DFT results

- RbAgMoO4 (P21/m): r²SCAN mean Bader basin volume (Rb) 27.3 Å³, mean Bader basin volume (Ag) 21.3 Å³, mean Bader basin volume (Mo) 11.1 Å³, mean Bader basin volume (O) 17.7 Å³
- CaSn2P2 (R-3m, No. 166): r2SCAN+rVV10 mean Bader basin volume (Ca) 13.9 Å³, mean Bader basin volume (Sn) 24.0 Å³, mean Bader basin volume (P) 29.6 Å³
- SrCa2Zn2Ga2 (R-3m): r²SCAN mean Bader basin volume (Sr) 21.2 Å³, mean Bader basin volume (Ca) 17.2 Å³, mean Bader basin volume (Zn) 26.5 Å³, mean Bader basin volume (Ga) 35.2 Å³
- Y12Fe6Sn (Im-3, No. 204): r²SCAN mean Bader basin volume (Y) 20.8 Å³, mean Bader basin volume (Fe) 28.1 Å³, mean Bader basin volume (Sn) 48.2 Å³
- Li4RhPdTl2 (P-4m2, No. 115): r²SCAN mean Bader basin volume (Li) 3.7 Å³, mean Bader basin volume (Rh) 27.9 Å³, mean Bader basin volume (Pd) 28.0 Å³, mean Bader basin volume (Tl) 29.7 Å³
- Mg6CuAg5 (Cmmm, No. 65): r²SCAN mean Bader basin volume (Mg) 6.2 Å³, mean Bader basin volume (Cu) 26.1 Å³, mean Bader basin volume (Ag) 29.5 Å³
- Mg2Ni2PtZn5 (P4/mbm, No. 127): r²SCAN mean Bader basin volume (Mg) 5.9 Å³, mean Bader basin volume (Ni) 16.2 Å³, mean Bader basin volume (Pt) 23.3 Å³, mean Bader basin volume (Zn) 15.0 Å³
- CsCl-type LaIn (Pm-3m, No. 221): r²SCAN mean Bader basin volume (La) 26.4 Å³, mean Bader basin volume (In) 35.5 Å³